Relaxed structures from a DFT study of Cr on Ga's site at the As core of the Lomer edge dislocation in GaAs (F-43m)

They can include metastable forms and reference structures, such as a clean host or a free molecule. Learned potentials proposed many of the starting structures, and made any amorphous part.

The defect in the dipole's cell (As280CrGa279, charge -2, net moment 5 μB), relaxed in r2SCAN:
560
Lattice="19.9079 -20.1493 -2.0116 19.9108 20.1493 1.9971 0 0 16.0337" pbc="T T T"
Ga 19.956 -17.992 -0.013
As 22.054 -16.556 -0.009
As 18.111 -16.463 0.003
Ga 24.438 -12.281 -0.01
Ga 20.45 -12.237 -0.007
Ga 16.546 -12.145 -0.008
Ga 12.631 -11.985 -0.01
As 26.515 -10.885 -0.011
As 18.533 -10.752 -0.007
As 22.463 -10.802 -0.009
As 10.616 -10.675 -0.005
As 14.638 -10.679 -0.007
Ga 8.628 -6.675 -0.004
Ga 12.597 -6.675 -0.007
Ga 16.5 -6.564 -0.007
Ga 20.375 -6.473 -0.009
Ga 24.395 -6.459 -0.01
Ga 28.494 -6.37 -0.012
Ga 32.574 -6.372 -0.012
As 10.612 -5.363 -0.006
As 6.722 -5.223 -0.005
As 14.503 -5.224 -0.006
As 18.358 -5.037 -0.009
As 22.325 -5.026 -0.009
As 26.371 -4.971 -0.011
As 34.674 -4.969 -0.013
As 30.529 -4.851 -0.012
Ga 9.398 -1.239 -0.006
Ga 11.832 -1.24 -0.005
Ga 5.554 -0.821 -0.003
Ga 15.678 -0.822 -0.008
Ga 1.547 -0.731 -0.002
Ga 19.695 -0.74 -0.009
Ga 23.735 -0.693 -0.01
Ga 37.309 -0.654 -0.015
Ga 27.851 -0.599 -0.01
Cr 33.489 -0.647 -0.013
Ga 32.255 2.633 1.895
As 19.537 -19.399 1.988
Ga 18.309 -15.073 2.006
Ga 22.261 -15.137 1.996
As 20.343 -13.653 2.002
As 24.35 -13.734 1.994
As 16.47 -13.521 1.996
Ga 18.533 -9.359 1.997
Ga 22.464 -9.359 1.996
Ga 26.509 -9.393 1.992
Ga 10.614 -9.333 1.998
Ga 14.627 -9.334 1.996
As 8.604 -8.017 2
As 12.623 -8.016 1.998
As 16.579 -7.932 1.997
As 20.474 -7.897 1.996
As 24.473 -7.924 1.994
As 28.513 -7.88 1.991
Ga 10.612 -4.03 1.999
Ga 6.837 -3.861 2
Ga 14.387 -3.863 1.998
Ga 18.165 -3.623 1.995
Ga 22.142 -3.592 1.994
Ga 26.251 -3.505 1.99
Ga 34.748 -3.507 2.004
Ga 30.604 -3.374 2.025
As 8.788 -2.513 1.998
As 12.438 -2.515 1.999
As 5.112 -2.214 2
As 16.111 -2.214 1.996
As 20.053 -2.148 1.995
As 24.068 -2.117 1.993
As 36.949 -2.112 1.976
As 28.25 -2.026 1.988
As 32.774 -2.034 1.968
Ga 8.184 1.91 2.001
Ga 13.049 1.91 1.997
Ga 4.057 2.103 2.003
Ga 17.181 2.098 1.996
Ga 21.196 2.147 1.995
Ga 25.137 2.207 1.99
Ga 35.987 2.243 1.968
Ga 28.792 2.692 1.987
As 10.618 3.105 1.999
As 6.245 3.469 2.001
As 14.993 3.465 1.998
As 19.098 3.584 1.996
As 23.071 3.639 1.995
As 26.768 3.944 1.998
As 34.277 3.915 1.986
As 30.544 4.269 1.991
Ga 8.605 7.718 2
Ga 12.634 7.718 1.999
Ga 16.707 7.865 1.997
Ga 20.699 7.901 1.996
Ga 24.593 8.01 1.994
Ga 28.511 8.168 1.993
As 10.618 9.239 1.999
As 14.629 9.262 1.998
As 18.686 9.336 1.997
As 22.606 9.399 1.995
As 26.502 9.471 1.994
Ga 24.635 13.589 1.994
Ga 16.738 13.693 1.998
Ga 20.755 13.682 1.996
As 18.806 15.126 1.996
As 22.776 15.113 1.995
Ga 19.934 -18.005 3.994
As 22.035 -16.564 3.997
As 18.065 -16.506 3.995
Ga 24.435 -12.282 3.998
Ga 20.448 -12.239 4.005
Ga 16.542 -12.145 3.998
Ga 12.631 -11.981 4.002
As 26.513 -10.887 3.996
As 18.53 -10.753 4.001
As 22.461 -10.803 4.001
As 10.615 -10.673 4.004
As 14.637 -10.676 4.002
Ga 8.628 -6.674 4.004
Ga 12.596 -6.674 4.002
Ga 16.499 -6.563 4.001
Ga 20.373 -6.473 3.999
Ga 24.392 -6.46 3.997
Ga 28.475 -6.393 4.005
Ga 32.576 -6.39 4.005
As 10.612 -5.362 4.003
As 6.722 -5.223 4.004
As 14.503 -5.224 4.002
As 18.357 -5.036 4
As 22.324 -5.026 3.999
As 26.368 -4.973 3.994
As 34.687 -4.997 3.999
As 30.513 -4.891 4.008
Ga 9.394 -1.238 4.002
Ga 11.83 -1.238 4.003
Ga 5.542 -0.821 4.004
Ga 15.68 -0.822 4
Ga 1.519 -0.738 4.001
Ga 19.698 -0.741 3.999
Ga 23.743 -0.697 3.995
Ga 33.187 -0.678 3.964
Ga 37.285 -0.696 3.976
Ga 27.844 -0.625 3.984
As 7.745 0.528 4.004
As 13.481 0.527 4.001
As 3.668 0.696 4.004
As 17.556 0.694 3.999
As 21.592 0.745 3.998
As 25.634 0.819 3.996
As 35.406 0.829 3.961
As 29.297 1.347 3.989
As 31.784 1.344 3.967
Ga 10.618 4.632 4.004
Ga 6.404 4.911 4.005
Ga 14.831 4.908 4.002
Ga 18.885 5.008 4
Ga 22.852 5.053 3.999
Ga 26.678 5.31 4
Ga 34.365 5.29 3.979
Ga 30.531 5.569 3.988
As 8.584 6.211 4.004
As 12.652 6.21 4.002
As 16.795 6.409 4.001
As 20.814 6.476 4
As 24.662 6.636 4.001
As 28.52 6.835 3.997
As 32.537 6.838 3.995
Ga 10.619 10.747 4.005
Ga 14.636 10.756 4.003
Ga 18.678 10.785 4
Ga 22.604 10.794 3.999
Ga 26.511 10.817 3.998
As 16.671 12.22 4.001
As 24.559 12.218 3.998
As 12.628 12.267 4.003
As 20.662 12.253 3.999
Ga 22.964 16.53 3.999
Ga 18.971 16.571 3.997
As 21.077 18.005 3.994
As 19.536 -19.402 6.004
Ga 18.286 -15.1 6.003
Ga 22.252 -15.142 6.002
As 20.326 -13.669 6.003
As 24.343 -13.739 6
As 16.472 -13.519 6.005
Ga 18.53 -9.36 6.005
Ga 22.464 -9.356 6.002
Ga 26.503 -9.401 6.004
Ga 10.613 -9.332 6.007
Ga 14.627 -9.332 6.005
As 8.604 -8.015 6.008
As 12.623 -8.015 6.006
As 16.578 -7.93 6.005
As 20.472 -7.898 6.004
As 24.473 -7.923 6.001
As 28.507 -7.893 6.004
Ga 10.612 -4.03 6.007
Ga 6.837 -3.861 6.008
Ga 14.386 -3.862 6.006
Ga 18.165 -3.623 6.004
Ga 22.141 -3.593 6.002
Ga 26.24 -3.518 5.999
Ga 34.805 -3.532 5.995
Ga 30.542 -3.383 6.001
As 8.787 -2.513 6.007
As 12.437 -2.514 6.008
As 5.111 -2.214 6.009
As 16.111 -2.214 6.005
As 20.053 -2.148 6.004
As 24.069 -2.117 6.002
As 36.968 -2.116 5.991
As 28.238 -2.025 5.998
As 32.81 -2.03 6.008
Ga 8.176 1.908 6.008
Ga 13.049 1.909 6.005
Ga 4.043 2.098 6.009
Ga 17.183 2.097 6.004
Ga 21.199 2.145 6.003
Ga 25.139 2.202 6
Ga 35.911 2.191 5.974
Ga 28.802 2.676 5.993
Ga 32.261 2.665 5.979
As 10.615 3.103 6.007
As 6.235 3.466 6.008
As 14.994 3.464 6.005
As 19.101 3.582 6.004
As 23.074 3.637 6.003
As 26.777 3.932 6.001
As 34.279 3.931 5.995
As 30.534 4.275 5.997
Ga 8.602 7.716 6.008
Ga 12.634 7.715 6.007
Ga 16.709 7.863 6.006
Ga 20.7 7.9 6.004
Ga 24.593 8.011 6.004
Ga 28.511 8.168 6.001
As 10.617 9.236 6.007
As 14.63 9.259 6.006
As 18.686 9.335 6.004
As 22.606 9.399 6.004
As 26.503 9.471 6.003
Ga 24.636 13.589 6.002
Ga 16.751 13.674 6.013
Ga 20.758 13.681 6.003
As 18.808 15.125 6.001
As 22.777 15.113 6.003
Ga 19.935 -18.005 8.012
As 22.036 -16.564 8.007
As 18.065 -16.506 8.011
Ga 24.432 -12.286 8.004
Ga 20.448 -12.239 8.001
Ga 16.542 -12.146 8.011
Ga 12.631 -11.982 8.011
As 26.509 -10.894 8.004
As 18.53 -10.753 8.008
As 22.46 -10.804 8.003
As 10.615 -10.673 8.011
As 14.637 -10.676 8.008
Ga 8.628 -6.674 8.013
Ga 12.596 -6.674 8.011
Ga 16.499 -6.562 8.01
Ga 20.373 -6.473 8.007
Ga 24.39 -6.464 8.006
Ga 28.474 -6.391 8.005
Ga 32.578 -6.391 8.004
As 10.612 -5.362 8.012
As 6.722 -5.223 8.012
As 14.503 -5.223 8.011
As 18.357 -5.036 8.008
As 22.324 -5.026 8.007
As 26.367 -4.975 8.006
As 34.685 -4.985 8.004
As 30.521 -4.875 8.005
Ga 9.394 -1.237 8.011
Ga 11.829 -1.238 8.012
Ga 5.54 -0.822 8.013
Ga 15.68 -0.822 8.009
Ga 1.519 -0.741 8.014
Ga 19.699 -0.742 8.008
Ga 23.742 -0.699 8.007
Ga 37.295 -0.704 8.001
Ga 27.839 -0.627 8.006
Ga 33.222 -0.636 8.002
As 7.743 0.527 8.013
As 13.481 0.528 8.01
As 3.665 0.695 8.014
As 17.557 0.694 8.008
As 21.593 0.745 8.008
As 25.633 0.818 8.007
As 35.415 0.825 8
As 29.289 1.347 8.005
As 31.776 1.345 8.003
Ga 10.616 4.629 8.011
Ga 6.399 4.908 8.012
Ga 14.832 4.906 8.009
Ga 18.887 5.006 8.008
Ga 22.855 5.051 8.007
Ga 26.685 5.302 8.006
Ga 34.371 5.295 8.002
Ga 30.531 5.568 8.004
As 8.58 6.208 8.011
As 12.652 6.206 8.01
As 16.797 6.407 8.009
As 20.816 6.474 8.007
As 24.668 6.63 8.006
As 28.521 6.834 8.005
As 32.537 6.836 8.003
Ga 10.617 10.737 8.014
Ga 14.64 10.747 8.013
Ga 18.684 10.777 8.012
Ga 22.603 10.795 8.007
Ga 26.511 10.817 8.006
As 16.677 12.208 8.013
As 24.559 12.219 8.006
As 12.629 12.255 8.014
As 20.662 12.253 8.007
Ga 22.966 16.528 8.006
Ga 18.987 16.558 8.005
As 21.077 18.004 8.005
As 19.538 -19.399 10.019
Ga 18.309 -15.073 10.001
Ga 22.26 -15.138 10.01
As 20.343 -13.653 10.004
As 24.349 -13.736 10.01
As 16.471 -13.521 10.014
Ga 18.533 -9.36 10.012
Ga 22.463 -9.36 10.009
Ga 26.503 -9.402 10.006
Ga 10.614 -9.334 10.016
Ga 14.626 -9.334 10.014
As 8.604 -8.017 10.016
As 12.623 -8.016 10.014
As 16.578 -7.932 10.013
As 20.473 -7.897 10.011
As 24.471 -7.926 10.01
As 28.507 -7.894 10.005
Ga 10.612 -4.03 10.016
Ga 6.837 -3.861 10.017
Ga 14.386 -3.862 10.015
Ga 18.165 -3.623 10.013
Ga 22.141 -3.593 10.012
Ga 26.24 -3.518 10.013
Ga 34.805 -3.531 10.011
Ga 30.543 -3.382 10.008
As 8.787 -2.513 10.016
As 12.437 -2.514 10.016
As 5.111 -2.214 10.018
As 16.111 -2.214 10.014
As 20.053 -2.148 10.013
As 24.069 -2.117 10.013
As 36.968 -2.116 10.012
As 28.238 -2.024 10.014
As 32.812 -2.028 9.999
Ga 8.176 1.908 10.017
Ga 13.049 1.909 10.014
Ga 4.043 2.098 10.02
Ga 17.183 2.097 10.013
Ga 21.199 2.145 10.013
Ga 25.138 2.203 10.015
Ga 35.911 2.191 10.027
Ga 28.801 2.676 10.017
Ga 32.261 2.666 10.026
As 10.615 3.103 10.015
As 6.235 3.466 10.017
As 14.994 3.464 10.014
As 19.101 3.582 10.013
As 23.074 3.637 10.012
As 26.777 3.932 10.011
As 34.279 3.931 10.01
As 30.533 4.275 10.011
Ga 8.601 7.712 10.016
Ga 12.634 7.711 10.015
Ga 16.711 7.859 10.014
Ga 20.704 7.896 10.012
Ga 24.593 8.011 10.008
Ga 28.512 8.168 10.01
As 10.616 9.23 10.016
As 14.631 9.253 10.015
As 18.69 9.328 10.013
As 22.607 9.399 10.01
As 26.503 9.471 10.009
Ga 24.636 13.589 10.01
Ga 16.754 13.676 10.014
Ga 20.76 13.678 10.013
As 18.81 15.125 10.013
As 22.776 15.114 10.012
Ga 19.956 -17.992 12.02
As 22.054 -16.557 12.014
As 18.112 -16.463 12.003
Ga 24.437 -12.282 12.014
Ga 20.45 -12.238 12.013
Ga 16.546 -12.145 12.017
Ga 12.631 -11.985 12.023
As 26.514 -10.886 12.014
As 18.533 -10.752 12.016
As 22.462 -10.803 12.014
As 10.616 -10.675 12.02
As 14.638 -10.679 12.018
Ga 8.628 -6.675 12.021
Ga 12.597 -6.675 12.019
Ga 16.499 -6.564 12.018
Ga 20.373 -6.473 12.016
Ga 24.391 -6.462 12.015
Ga 28.475 -6.393 12.005
Ga 32.577 -6.389 12.004
As 10.612 -5.363 12.02
As 6.722 -5.223 12.02
As 14.503 -5.225 12.019
As 18.357 -5.037 12.017
As 22.324 -5.026 12.016
As 26.367 -4.974 12.017
As 34.687 -4.996 12.009
As 30.513 -4.89 12.001
Ga 9.394 -1.238 12.02
Ga 11.83 -1.238 12.02
Ga 5.542 -0.821 12.023
Ga 15.679 -0.822 12.018
Ga 1.52 -0.738 12.028
Ga 19.698 -0.741 12.017
Ga 23.742 -0.697 12.019
Ga 33.188 -0.675 12.043
Ga 37.286 -0.696 12.027
Ga 27.843 -0.623 12.027
As 7.745 0.528 12.022
As 13.48 0.528 12.019
As 3.668 0.697 12.025
As 17.556 0.694 12.017
As 21.591 0.745 12.017
As 25.633 0.819 12.019
As 35.408 0.83 12.041
As 29.296 1.349 12.022
As 31.785 1.346 12.04
Ga 10.618 4.63 12.02
Ga 6.404 4.91 12.021
Ga 14.832 4.907 12.019
Ga 18.886 5.007 12.017
Ga 22.853 5.053 12.017
Ga 26.678 5.31 12.012
Ga 34.365 5.291 12.026
Ga 30.531 5.569 12.02
As 8.583 6.209 12.021
As 12.652 6.207 12.02
As 16.796 6.407 12.019
As 20.815 6.475 12.017
As 24.663 6.636 12.012
As 28.52 6.835 12.013
As 32.537 6.838 12.011
Ga 10.617 10.737 12.018
Ga 14.64 10.747 12.017
Ga 18.684 10.777 12.015
Ga 22.605 10.793 12.015
Ga 26.511 10.816 12.014
As 16.677 12.208 12.015
As 24.56 12.218 12.014
As 12.629 12.256 12.017
As 20.664 12.252 12.017
Ga 22.966 16.528 12.017
Ga 18.987 16.557 12.02
As 21.077 18.004 12.018
As 19.579 -19.392 14.02
Ga 18.312 -15.071 14.02
Ga 22.265 -15.135 14.019
As 20.347 -13.652 14.02
As 24.353 -13.733 14.019
As 16.476 -13.517 14.022
Ga 18.533 -9.36 14.021
Ga 22.465 -9.359 14.019
Ga 26.509 -9.393 14.019
Ga 10.613 -9.333 14.024
Ga 14.627 -9.335 14.022
As 8.604 -8.017 14.025
As 12.623 -8.017 14.023
As 16.579 -7.932 14.022
As 20.474 -7.898 14.02
As 24.473 -7.924 14.019
As 28.514 -7.88 14.019
Ga 10.612 -4.03 14.024
Ga 6.837 -3.861 14.025
Ga 14.387 -3.863 14.023
Ga 18.164 -3.623 14.021
Ga 22.141 -3.592 14.02
Ga 26.249 -3.506 14.021
Ga 34.748 -3.506 14.005
Ga 30.602 -3.373 13.985
As 8.787 -2.513 14.024
As 12.438 -2.515 14.024
As 5.112 -2.214 14.027
As 16.111 -2.214 14.022
As 20.052 -2.148 14.021
As 24.067 -2.117 14.021
As 36.95 -2.112 14.028
As 28.249 -2.025 14.025
As 32.773 -2.033 14.037
Ga 8.183 1.91 14.025
Ga 13.049 1.909 14.023
Ga 4.057 2.103 14.026
Ga 17.181 2.098 14.021
Ga 21.196 2.147 14.021
Ga 25.137 2.207 14.025
Ga 35.988 2.244 14.034
Ga 28.792 2.692 14.024
As 10.618 3.104 14.024
As 6.245 3.469 14.025
As 14.993 3.464 14.023
As 19.099 3.583 14.022
As 23.071 3.639 14.021
As 26.768 3.944 14.013
As 34.278 3.915 14.019
As 30.544 4.27 14.017
Ga 8.603 7.716 14.024
Ga 12.634 7.715 14.024
Ga 16.709 7.863 14.022
Ga 20.7 7.9 14.021
Ga 24.594 8.01 14.019
Ga 28.511 8.168 14.018
As 10.618 9.236 14.025
As 14.63 9.259 14.024
As 18.686 9.335 14.023
As 22.607 9.399 14.019
As 26.502 9.471 14.018
Ga 24.636 13.588 14.019
Ga 16.752 13.674 14.016
Ga 20.759 13.68 14.022
As 18.809 15.124 14.025
As 22.777 15.113 14.02
Ga 32.256 2.636 14.112
As 7.753 0.529 16.03
As 13.48 0.528 16.027
As 3.688 0.7 16.031
As 17.554 0.694 16.025
As 21.586 0.746 16.024
As 25.624 0.816 16.024
As 35.505 0.919 16.018
As 31.77 1.197 16.019
As 29.28 1.376 16.022
Ga 10.619 4.632 16.028
Ga 6.407 4.912 16.03
Ga 14.831 4.908 16.027
Ga 18.885 5.008 16.026
Ga 22.852 5.054 16.025
Ga 26.68 5.308 16.023
Ga 34.376 5.288 16.02
Ga 30.525 5.565 16.021
As 8.586 6.212 16.029
As 12.653 6.21 16.028
As 16.795 6.409 16.027
As 20.813 6.477 16.025
As 24.664 6.634 16.023
As 28.519 6.837 16.022
As 32.538 6.829 16.02
Ga 10.62 10.747 16.028
Ga 14.637 10.756 16.027
Ga 18.678 10.785 16.027
Ga 22.604 10.794 16.024
Ga 26.511 10.816 16.023
As 16.671 12.22 16.028
As 24.559 12.218 16.023
As 12.628 12.268 16.029
As 20.663 12.252 16.026
Ga 22.964 16.529 16.025
Ga 18.972 16.569 16.029
As 21.077 18.004 16.029
